First-principles data

Within DFT-HSE06, orthorhombic Hf$_{3}$ZrTi$_{4}$As$_{4}$ (space group Amm2, #38) is found to have a volume of 17 Å³/atom.

A (001)-oriented surface of tetragonal La$_{4}$Y$_{4}$Sc (space group I4/mmm, #139) (7.6 Å slab) was studied in DFT-HSE06, where its density of states within about 0.2 eV of the Fermi level equals 1.503 states/eV per atom.

A substitutional carbon impurity at the phosphorus site (site 1 of 2) in triclinic MgSb$_{2}$P$_{2}$O$_{10}$ (space group P1, #1) (1 out of 6) was studied in DFT (LDA), where its net spin moment of the cell equals 1 μB and its largest spin moment on one atom equals 0.406 μB.

Within DFT-r2SCAN, a (100)-oriented surface of tetragonal La$_{5}$GaSe$_{4}$ (space group I4/m, #87) (9.6 Å slab) is found to have a calculated band gap of 0.0 eV.

A (11$\bar{2}$0)-oriented surface of trigonal Y$_{2}$CN$_{2}$O$_{2}$ (space group P$\bar{3}$m1, #164) (5.5 Å slab) was studied in r²SCAN+rVV10, where its electron affinity equals 1.4 eV.

A neutral oxygen vacancy (6-fold site) in tetragonal Ba$_{3}$Er$_{2}$O$_{5}$Cl$_{2}$ (space group I4/mmm, #139) (24-atom supercell) was studied in DFT-r2SCAN (remark: doubtful: the cell isn't fully relaxed), where its net spin moment of the cell equals 12 μB and its largest spin moment on one atom equals 2.923 μB.

A (100)-oriented surface of tetragonal La$_{3}$Fe$_{2}$B$_{2}$N$_{3}$ (space group I4/mmm, #139) (5.5 Å slab) was studied in r²SCAN+rVV10, where its surface energy equals 1.9 J/m2.

A neutral Mg-on-Sn antisite (5-fold site) in Sr2Mg4Sn3Bi (space group P-4m2) (30-atom cell) was studied in DFT-HSE06, where its density of states within about 0.4 eV of the Fermi level equals 0.246 states/eV per atom.

A substitutional gold impurity at the nickel site (11-fold site) in monoclinic Ni$_{5}$Si$_{2}$ (space group P2/m, #10) (1 out of 20) was studied in DFT-r2SCAN, where its lattice constant a equals 5.699 Å, its lattice constant b equals 4.905 Å, its lattice constant c equals 6.294 Å, its mean distance from the doped site to its 11 nearest neighbours equals 2.614 Å and its change in volume per atom equals 2.616 %.

Within optPBE-vdW, a (100)-oriented surface of tetragonal TiCoGe$_{2}$ (space group P4/nmm, #129) (7.4 Å slab) is found to have a calculated band gap of 0.0 eV.

A (100)-oriented surface of CuAl2-type Ta$_{2}$Ni (6.2 Å slab) was studied in DFT-PBEsol, where its work function equals 3.8 eV.

Within PET-OMAD-S+D3(BJ) (machine-learned potential), a two-dimensional crystal of rhombohedral Zn$_{2}$In$_{2}$S$_{5}$ (space group R3m, #160) (1-layer slab) is found to have a cleavage energy of 1.0 J/m2.

A (110)-oriented surface of cubic IrRhZnAl (space group F$\bar{4}$3m, #216) (4.2 Å slab) was studied in DFT-HSE06, where its calculated band gap equals 0.0 eV.

Within SevenNet-0 (machine-learned potential), hexagonal CoPd$_{3}$ (space group P6$_{3}$/mmc, #194) is found to have a volume of 15 Å³/atom.

Within DFT-PBEsol, a substitutional palladium impurity at the platinum site in tetragonal Ba$_{2}$CoPtO$_{6}$ (space group I4/mmm, #139) (1 out of 4) (remark: not the ground state) is found to have a density of states within about 0.4 eV of the Fermi level of 0.640 states/eV per atom, a spin polarisation near the Fermi level of -60.07 %, a net spin moment of the cell of 19.35 μB and a largest spin moment on one atom of 2.780 μB.

A substitutional lead impurity at the silicon site in tetragonal Mg$_{2}$LaSi$_{2}$ (space group P4/mmm, #123) (1 out of 16) was studied in DFT (LDA), where its density of states within about 0.4 eV of the Fermi level equals 0.308 states/eV per atom.

A neutral indium-on-lanthanum antisite defect in orthorhombic LaInPo$_{2}$ (space group Amm2, #38) (24-atom supercell, elemental reference states) was studied in DFT-HSE06 (remark: doubtful: it includes the strain energy of another functional's geometry), where its defect formation energy equals 4.1 eV.

Within DFT-r2SCAN, a (100)-oriented surface of orthorhombic BaPd$_{2}$Ga (space group Pmmn, #59) (8.7 Å slab) is found to have a mean distance to the nearest neighbour of 2.691 Å, a distance between the film's outermost nuclei of 7.025 Å and a shortest distance between two atoms of 2.498 Å.

A neutral scandium self-interstitial in rhombohedral Sc$_{2}$S$_{3}$ (space group R$\bar{3}$, #148) (30-atom cell, S-rich growth conditions) was studied in DFT-HSE06 (remark: doubtful: it includes the strain energy of another functional's geometry), where its defect formation energy equals 4.0 eV.

Within DFT-r2SCAN, ZnCdSiF8 (space group Cm) is found to have a density of 4.810 g/cm³, a mean distance to the nearest neighbour of 1.820 Å, a lattice constant a of 8.734 Å, a lattice constant b of 6.735 Å, a lattice constant c of 4.338 Å and a β of the conventional cell of 104.5 °.

Within OFR2, triclinic Ag$_{3}$Sn$_{2}$Sb$_{2}$ (space group P$\bar{1}$, #2) (remark: doubtful: the cells may differ in a second way, such as a distortion that only some of them made, so their differences needn't come from the stated change) is found to have a volume of 24 Å³/atom.

Within SOGGA, a substitutional arsenic impurity at the sulfur site (site 2 of 4) in trigonal Mg$_{3}$Zn$_{3}$S$_{4}$Te$_{2}$ (space group P3m1, #156) (1 out of 12) (remark: doubtful) is found to have a substitution energy of 1.6 eV.

monoclinic InAl$_{2}$P$_{2}$As (space group Cm, #8) was studied in DFT-PBEsol, where its bulk modulus equals 75 GPa.

Within HISS, a sheet of NbCr2Se6 (space group C2/m) (1 layer) is found to have a largest spin moment on one atom of 3.096 μB.

Within BEEF-vdW, a neutral selenium vacancy (site 2 of 4) in trigonal Cd$_{2}$ZnSSe$_{2}$ (space group P3m1, #156) (36-atom supercell, elemental reference states) (remark: doubtful: it includes the strain energy of another functional's geometry) is found to have a defect formation energy of 1.5 eV.

A (11$\bar{2}$0)-oriented surface of rhombohedral MgCdSe$_{2}$ (space group R$\bar{3}$m, #166) (5.9 Å slab) was studied in HSEsol, where its work function equals 5.1 eV.

Within mBEEF, cubic HfZrIr$_{6}$B (space group F$\bar{4}$3m, #216) is found to have a density of states within about 0.4 eV of the Fermi level of 0.342 states/eV per atom and an energy of mixing from Zr2Ir6B and Hf2Ir6B in the Fm-3m structure of 0.939 meV/atom.

Within BEEF-vdW, monoclinic Zn$_{4}$SeTe$_{3}$ (space group Cm, #8) is found to have an energy of formation of -0.5 eV/atom.

orthorhombic ScNiSi$_{3}$ (space group Cmmm, #65) was studied in BEEF-vdW, where its density of states within about 0.2 eV of the Fermi level equals 0.268 states/eV per atom.

Within DFT-r2SCAN, Sc substituting for Ta (site 1 of 2) in TiTaC (space group R3m) (1 in 8) is found to have a density of states within about 0.4 eV of the Fermi level of 0.577 states/eV per atom.

Within DFT-PBEsol, a (001)-oriented surface of cubic HoB$_{12}$ (space group Fm$\bar{3}$m, #225) (3.7 Å slab) is found to have a surface energy of 3.8 J/m2.

Within MACE-MPA-0 (machine-learned potential), a neutral ruthenium vacancy (site 1 of 4) in tetragonal Ta$_{2}$WRu$_{9}$ (space group P4/mmm, #123) (48-atom supercell, elemental reference states) is found to have a defect formation energy of 2.3 eV.